DFT results

crystal; symmetry; case; theory; E_f [eV atom⁻¹]; experiment
Zn₂InSbO₆; R3; -; r2SCAN; -1.65; -
Ga₄GeSb₂Te; I-42m; -; r2SCAN; -0.23; -
BaTb₂NiO₅; Immm; -; r²SCAN+U; -3.14; -
In4Se3S2; C2/m; -; r²SCAN+rVV10; -0.61; -
AcSc₁₁Al₁₂N₂₄; Pm; -; r2SCAN; -1.65; -
Mg3Pd; P63/mmc; -; r2SCAN; -0.39; -
ErBi₁₇Sc₆O₃₆; P1; spin-restricted; r²SCANh; -1.95; -
tristrontium aluminate (Sr₃Al₂O₆); R3; -; r2SCAN; -3.19; Sr3Al2O6 (Pa-3): formation enthalpy = -3544.7 kJ/mol (298 K)
Co₂PdPt₃; P4/mmm; -; r2SCAN; -0.13; -
AgPt₂Se₃; P-3m1; -; r²SCAN+rVV10; -0.36; -
Li₄CuAgGe₂; I-42d; -; r²SCAN+rVV10; -0.32; -
NiPd₅; P4/mmm; -; r2SCAN; -0.01; -
MoAl₂; C2/c; -; r2SCAN; -0.24; -
RhBe₁₆Sn₇Ge₈As₃₂; P2; -; HSEsol; -0.23; -
ordered SrGe₀.₅Si₀.₅As₂; I-4; -; r²SCAN+rVV10; -0.71; -
Sb(BF4)F4; P21/c; -; r²SCAN+rVV10; -2.64; -
Sr2TeS; P4/mmm; -; r²SCAN+rVV10; -2.16; -
ordered HgSnSb₀.₅P₁.₅; C2; -; r²SCAN+rVV10; 0.03; -
Cu₃Pd₁₃S₇; R3m; -; r2SCAN; -0.33; -
NaBaGe; Cmcm; -; LDA; -0.43; -
Sr₃Ge₂O₇; P2₁/m; -; r²SCAN+rVV10; -2.58; -
CuTaO₃; C2/m; -; HSE06; -2.20; -
AgCu15Mo8O32; C2; -; r²SCANh; -1.36; -
Hg₂UO₄; P2₁/c; spin-restricted; r²SCAN+rVV10; -2.01; -